Computed values

* Ru5Ni (P4/mmm): r²SCAN-L density of states within about 0.2 eV of the Fermi level 1.275 states/eV per atom
* orthorhombic Au-Ag-Pd-In compound Au2AgPd3In2 (C222, orthorhombic): r2SCAN volume 17 Å³ per atom
* tetragonal BeZnO2 (beryllium zinc oxide) (I-42d, tetragonal): SevenNet-l3i5 (machine-learned potential) formation energy -2.1 eV per atom
* monoclinic La3SbBiAs (C2/c, monoclinic), at 0.5 gigapascals: HISS+SOC calculated band gap 0.0 eV
* Sr6SeSTe4 (C2/m): HSE06 calculated band gap 2.5 eV
* hexagonal RbAgSc2S4 (rubidium silver scandium sulfide) (P-6m2, hexagonal), at the lattice parameters of RbKSc2S4: WC calculated band gap 1.6 eV
* scheelite-type YVO4: r2SCAN shear modulus (Hill average) 64.06 GPa, Young's modulus (Hill average) 169.0 GPa, energy relative to the I41/amd structure 21.92 meV/atom, Poisson's ratio (Hill average) 0.319, longitudinal speed of sound in a polycrystal 7.105 km/s [expt.: YVO4 (I41/amd): Young's modulus = 133 GPa, Poisson's ratio = 0.33 (single crystal, Nd-doped)]
* Ga4AlN4As (I-4m2): SevenNet-0 (machine-learned potential) (remark: doubtful: it relaxed to a cell whose proportions differ from the given one's by over 8%; without LO-TO splitting) highest zone-center phonon frequency 627 cm⁻¹
* cubic Cd4TeS3 (P-43m, cubic): B3PW91 calculated band gap 1.8 eV
* monoclinic LiAuSb2 (lithium gold antimonide) (C2/m, monoclinic): PBEsol (remark: doubtful: it relaxed to a cell whose proportions differ from the given one's by over 8%) density of states within about 0.2 eV of the Fermi level 0.402 states/eV per atom, mean Fermi velocity 7.112 10⁵ m/s, shear modulus (Hill average) 22.19 GPa, Young's modulus (Hill average) 57.60 GPa, Poisson's ratio (Hill average) 0.298, longitudinal speed of sound in a polycrystal 2.989 km/s
* tetragonal Cs4TlICl4 (I4/m, tetragonal): PBEsol (remark: doubtful) mean electron effective mass 0.39 electron masses
* YPt3P (P4mm): mBEEF density of states within about 0.2 eV of the Fermi level 0.411 states/eV per atom
* tetragonal Y2ZrP3 (yttrium zirconium phosphide) (I4/mmm, tetragonal): HSE06 density of states within about 0.2 eV of the Fermi level 0.228 states/eV per atom
* orthorhombic InAl3AsBi3 (Amm2, orthorhombic): BEEF-vdW (remark: without LO-TO splitting) highest zone-center phonon frequency 303 cm⁻¹
* cubic CsRbTe (cesium rubidium telluride) (F-43m, cubic): PBEsol bulk modulus 12 GPa
* tetragonal BaGa2Te4 (barium gallium telluride) (P4/nbm, tetragonal): r2SCAN volume 36 Å³ per atom